Computed values

* a-InGaZnO (In:Ga:Zn = 1:4:1), O atom (bonded to 1 In and 3 Ga; to 1 In and 2 Ga without the defect; 2.90 Å from the defect) at an O vacancy holding one H (charge -1; as H on metal; the missing O was bonded to 2 Ga; nearest metals Ga at 1.9 Å, Ga at 2.3 Å, Zn at 2.6 Å, Ga at 2.9 Å and Zn at 3.0 Å): LAK on r2SCAN geometries (remark: such values missed their lab check; a learned potential made the glass; metals trap two of the electrons, and in HSE06 such forms are almost never as stable as charge +1) quadrupole coupling C_Q of ¹⁷O -2.17 MHz
* single hydrogen adatom on a bare NiAl(110) surface: r2SCAN+rVV10 (remark: this method missed its lab check on barriers) hopping diffusion barrier in the easiest direction 0.228 eV, hopping diffusion barrier in the second easiest direction 0.785 eV
* amorphous In-Ga oxide (In:Ga = 1:5), Ga atom (bonded to 5 O; 3.62 Å from the defect) at an O vacancy holding two H (charge 0; as two H on metals; the missing O was bonded to 3 Ga; nearest metals Ga at 2.0 Å, Ga at 2.1 Å, Ga at 2.5 Å, Ga at 3.4 Å and In at 3.5 Å): r2SCAN (remark: not checked against measurements; a learned potential made the glass; with the core hole its sign may differ) initial-state Ga 1s binding-energy shift (relative to its element's mean in the defect-free film) -0.37 eV, initial-state Ga 1s binding-energy shift (relative to the same atom without the defect) -0.05 eV
* c-Si, S_Si–Pt_Si center, charge +1, spin 1/2, about C1 symmetry, nucleus: Pt with 3 Si at 2.33 to 2.35 Å and 1 S at 2.45 Å, part of the defect and with the most spin: r2SCAN on HSE06 geometries (remark: transition-metal guests' couplings missed their lab check; much of the isotropic part may be the PAW potential's error; the orbital term is left out, and may be large; in a test radical the isotropic part was over 25% off the all-electron value) isotropic ¹⁹⁵Pt hyperfine coupling a -401 MHz
* Mo1 N1 (Pnma), bound Ar–vacancy pair, with the vacancy on the Mo site,, Ar next to 6 N and 8 Mo, including the vacancy's formation, Ar taken from Ar gas, removed Mo referred to the pure element: RPBE on rescaled r2SCAN geometries (remark: not checked against measurements; the defect's cell may have distorted, which slightly raises its energy) solution energy (without zero-point energy) 8.33 eV, solution energy (with zero-point energy from r2SCAN) 8.39 eV
* cesium ad-atom on a free-standing single sheet of hexagonal BN: r2SCAN+rVV10 (remark: the electrons may not be bound; the conduction band edge is a weakly bound state; such values missed their lab check) transition level below conduction band (+1/0) 2.14 eV
* inward diffusion of B at the Al/Ru-terminated RuAl(110) surface, 1.3 B atoms/nm², from its most stable site up to 2.15 Å deep to that 2.15 to 4.3 Å deep: BEEF-vdW on rescaled rev-vdW-DF2 geometries (remark: not checked against measurements) overall barrier (without zero-point energy) 1.33 eV
* SiO2(101) (α-cristobalite, 4.9 single silanols/nm²), band of the wag of CH2 bonded to C and N (mixed with the umbrella of CH3 bonded to C; the lower in wavenumber of 2 such; one mode per cell) at the reacting site after the step O-H* + SiMe3(NEt2) → O-SiMe2(NEt2)* + CH4, 1.6 nm² cell: PBEsol (remark: not checked against measurements; the product may have lower forms) infrared intensity (per cell, field normal to the surface) 36 km/mol
* diamond-cubic Ge (Fd-3m), V_Ge–Bi_Ge center, at the measured lattice, charge 0, spin 1/2, about Cs symmetry, nucleus: Ge with 4 Ge at 2.45 to 2.46 Å, 4.18 Å from the atom with the most spin, mean of 2 alike: HSE06 (remark: probably depends on the cell's size; sensitive to the k-mesh) net spin on the atom (in its Voronoi cell) 0.031 electrons, net s spin on the atom (in its PAW sphere) 0.002 electrons, net p spin on the atom (in its PAW sphere) 0.018 electrons, net d spin on the atom (in its PAW sphere) 0.001 electrons
* reaction Co(acac)3* → Co(CH3C(O)CHC(CH2)O)(acac)2* + H* on Co/Si-terminated CoSi(100) precovered with 3.8 I per nm², 1.56 nm² cell, acac: acetylacetonate: r2SCAN+rVV10//rev-vdW-DF2 (remark: the same calculation in rev-vdW-DF2 missed its lab check on clean surfaces' barriers; the search may have missed a lower arrangement of the layer; any barrier to entering the layer is left out; the slab's lower magnetic state isn't used) energy of the transition state relative to the gas-phase reactant -0.49 eV
* Ti(OSiH3)2(OH)-OSiH3 + HF2⁻ reaction in water (Ti–O bond breaking, Ti silicate cluster model), 3 further explicit waters, etchant at 1 mol/L, a path on which the metal first binds the new group: r2SCAN-D4/SMD//B3LYP-D4 (remark: this method missed its lab check; includes the metal's uptake of water; the metal may hold too few waters; forms with a further bridge, which can be much lower, were left out) Gibbs energy of the third intermediate relative to the separated reactants (with the bond whole and a new group other than water on the metal, 25 °C) -29.8 kJ/mol, Gibbs energy of the product complex relative to the separated reactants (25 °C) -35.4 kJ/mol
* hydroxylated (-111) surface of monoclinic HfO2 with 2.3 terminal and 2.3 bridging OH groups per nm², O atom (in C8H18HfO2; bonded to C and Hf) of the adsorbed product of the step O-H* + O-Hf(OtBu)3* → (O)2Hf(OtBu)2* + tBuOH (earlier: Hf(OtBu)4 binds at O-H and loses OtBu as tBuOH), coverage 0.76 per nm²: PBEsol ΔSCF on r2SCAN+rVV10 geometries (remark: not checked against measurements; the product may have lower forms) core-level O 1s binding-energy shift (relative to O bonded to C and Hf in gaseous Hf(OtBu)4) -0.19 eV
* polar orthorhombic HfO2 (space group Pca2_1) with 12.5% of the cations replaced by Y and 6.25% by W, stress-free, one quasi-random Hf26Y4W2O64 cell, uniform polarization reversal through the tetragonal structure: PBEsol (remark: the same calculation in r2SCAN+rVV10 missed its lab check; probably an upper bound; real films switch at far lower fields) intrinsic coercive field from the path's steepest slope (forward) 15.1 MV/cm, intrinsic coercive field from the path's steepest slope (backward) 11.4 MV/cm
* near-interface N vacancy complexed with 2 H atoms for Si3N4 on the polar faces of GaN, 1.4 Å into the amorphous Si3N4 from interface 2, the N face, (000-1), of GaN against Si3N4: r2SCAN (remark: one site in one model; one charge is only metastable; the passivant doesn't stay bonded at the defect; the same calculation in HSE06 missed its lab check) transition level above valence band of GaN (+3/+2) 2.71 eV, transition level above valence band of GaN (+2/+1) -0.59 eV
* clean rutile SnO2(110), ordered monolayer of the phosphonic acid C11H23O3P (R-PO(OH)2 → RPO3H* + H*, R = undec-10-enyl, H* on a surface anion), 2.33 molecules per nm², 1 per cell: optB88-vdW on rev-vdW-DF2 geometries (remark: this kind of calculation missed its lab check; sensitive to the slab's thickness; such changes were mostly too negative; protons moved, so the layer isn't quite the equation's product) change in work function on coating (the step in the vacuum level, with no band bending) -1.14 eV
* amorphous InGaZnO4 surface with an OH density of 6.9 nm⁻², reaction O-H* + O-Sn(NMe2)3* → (O)2Sn(NMe2)2* + HNMe2 (later ligand exchange; following O-H* + Sn(NMe2)4 → O-Sn(NMe2)3* + HNMe2; the grafted Sn is bonded to two O of the surface), 1.16 nm² cell: r2SCAN+rVV10 (remark: this method missed its lab check on barriers; one patch of a glass that a learned potential made; other bonds change too; the path ends above the lowest product, and the step's own rise may be far lower) overall barrier (largest rise from any state to a later one, desorption included) 2.60 eV
* a-InGaZnO (In:Ga:Zn = 5:1:3), O atom (bonded to 4 In; 3.61 Å from the defect) at an O vacancy holding one H (charge -1; as H on metal; the missing O was bonded to 2 In and 2 Zn; nearest metals In at 1.7 Å, In at 2.0 Å, Zn at 2.3 Å, Zn at 2.9 Å and Ga at 3.6 Å): LAK on r2SCAN geometries (remark: such values missed their lab check; a learned potential made the glass; it may ionize in a larger cell; metals trap two of the electrons, and in HSE06 such forms are almost never as stable as charge +1; the sign means little, as η is near 1) quadrupole coupling C_Q of ¹⁷O 2.03 MHz
* SiH3 adsorbed on the (10-15) face of ruthenium with an existing adlayer of 1.8 acac/nm², 1.69 nm² cell, acac: acetylacetonate: RPBE//rev-vdW-DF2 (remark: the same calculation in rev-vdW-DF2 missed its lab check on clean surfaces) formation energy (against SiH4(g) and H2(g)) -1.77 eV
* baddeleyite (ZrO2), point defect Au_Zr, charge -2, spin 1/2, about C1 symmetry, nucleus: Zr with 7 O at 2.07 to 2.30 Å, 3.05 Å from the atom with the most spin: HSE06 (remark: hardly checked against measurements for such a metal; the isotropic part lacks core polarization) axial ⁹¹Zr hyperfine coupling b (A∥ = a + 2b) -0.23 MHz
* zircon-type ZrSiO4, point defect Ti_Si: HSE06 (remark: less sure for a partly filled d or f shell; the host's gap may be too narrow; this method missed its lab check) transition level above valence band (0/-1) 5.40 eV, transition level below conduction band (0/-1) 1.05 eV
* Nb1 Si2 (P6_222), point defect Mo_Si: r2SCAN (remark: not checked against measurements) solution energy (against bulk Mo and bulk Si) 2.49 eV
* hydroxylated wurtzite ZnO(0001), with 5.6 bridging OH per nm², ordered monolayer of the aminosilane C16H37NSi (O-H* + R-SiMe2(NMe2) → O-SiMe2R* + HNMe2, R = dodecyl), 2.77 molecules per nm², 1 per cell: rev-vdW-DF2 (remark: this kind of calculation missed its lab check; the polar slab has an unscreened field; such changes were mostly too negative) change in work function on coating (the step in the vacuum level, with no band bending) 0.77 eV
* gas-phase reaction Mo(CO)5(PH3) → Mo(CO)5 + PH3: PBE0-D3(BJ) (remark: this method missed its lab check) reaction entropy at 298 K and 1 bar 141 J/(mol K)
* diamond (C), Be_C–Be_C center, charge 0, spin 1, about C3v symmetry, nucleus: C with 4 C at 1.54 Å, 2.45 Å from the atom with the most spin, mean of 6 alike: r2SCAN on HSE06 geometries (remark: in a test radical the isotropic part was over 25% off the all-electron value) isotropic ¹³C hyperfine coupling a 7.34 MHz, axial ¹³C hyperfine coupling b (A∥ = a + 2b) 2.07 MHz